In0.6875Al0.3125As0.9375P0.0625/In0.5Ga0.5As0.6875Sb0.3125 interface, coherently strained to (110)-oriented InP
functional: HSE06 + SOC
conduction band offset of the second layer with respect to the first layer: -0.158 eV
valence band offset of the first layer with respect to the second layer: -0.558 eV
calculated bandgap of the first layer: 1.083 eV
calculated bandgap of the second layer: 0.367 eV

Ti3Hf/a-HfSiO4
functional: r²SCAN
remark: a learned potential made the glass
vacuum work function of the separated metal slab: 3.472 eV
unrelaxed work of adhesion: 3.321 J/m2

crystalline NbTi/a-ZrO2, with 7 O/nm² at the interface
functional: r2SCAN with HSE06 band edges
remark: a learned potential made the glass; doubtful
p-type SBH: 4.147 eV

TiAlN2(001) [rock salt (100)]/AlInP2(100) [zincblende (110)] stack
functional: r2SCAN+rVV10
remark: this method failed a lab check: work of separation
work of separation per unit area: 1.38 J/m2

CaTi2O4(001)/MoSe2(0001) stack
functional: r2SCAN+rVV10
minimum interfacial distance: 2.94 Å
interface dipole (ID): -1.47 eV

hexagonal YSi2(10-10)/Ag2ZnSnS4(110) stack
functional: r2SCAN+rVV10
minimum interfacial distance: 2.21 Å
interface dipole (ID): -1.03 eV

Ag(100)/CrSBr(001) stack
functional: r2SCAN+rVV10
minimum interfacial distance: 2.85 Å
interface dipole (ID): -1.19 eV

RuS2(100) on a Si(100) substrate
functional: r2SCAN+rVV10 with HSE06 band edges
valence band offset of the film with respect to the substrate: -0.87 eV
conduction band offset of the film with respect to the substrate: -0.23 eV

AlAs(110) on a ZnSnAs2(110) substrate
functional: HSE
remark: not checked against measurements
valence band offset of the film with respect to the substrate: -0.70 eV
conduction band offset of the film with respect to the substrate: 0.62 eV

ferroelectric orthorhombic HfO2(110)/tetragonal BaTiO3(110) stack
functional: r2SCAN+rVV10
work of separation per unit area: 2.04 J/m2
minimum interfacial distance: 1.94 Å
interface dipole (ID): 0.78 eV

largely disordered Sr3Pt/a-HfO2, with 2 O/nm² at the interface
functional: r2SCAN with HSE06 band edges
remark: a learned potential made the glass; doubtful
p-type SBH: 4.613 eV

a-B0.5Ga0.5O1.29N0.14 on an InGaP2 substrate
functional: r2SCAN with hybrid band edges
remark: a learned potential made the glass; this method failed its lab check
ΔEc (insulator relative to the semiconductor): 1.923 eV
ΔEv (hole barrier): 2.654 eV

film of YSi on GaAs(110)
functional: r²SCAN
interface energy: -0.62 J/m2

Mg2Er on β-Ga2O3(100)
functional: r2SCAN with HSE06 band edges
remark: this method failed its lab check; 4f levels left out
n-type SBH: 0.07 eV
p-type SBH: 4.12 eV

In0.375Ga0.625As0.125P0.875/Al0.875Ga0.125As interface, coherently strained to (001)-oriented GaAs
functional: HSE06 + SOC
conduction band offset of the second layer with respect to the first layer: 0.033 eV
valence band offset of the first layer with respect to the second layer: 0.104 eV
calculated bandgap of the first layer: 1.828 eV
calculated bandgap of the second layer: 1.965 eV

Im-3m Ta(110) on Cmcm CsCuO(110)
functional: r2SCAN+rVV10
minimum interfacial distance: 3.92 Å
interface dipole (ID): 3.15 eV